According to HSE06 hybrid DFT, H at an interstitial site (H<sub>i</sub>) in zinc monoxide (charge +1) (remark: its small supercell probably lowers the symmetry) has a shortest H–O interatomic distance of 0.96 angstrom, a shortest H–Zn interatomic distance of 2.11 angstrom and a H–Zn distance (2nd to 4th nearest Zn atoms) of 2.47 angstrom.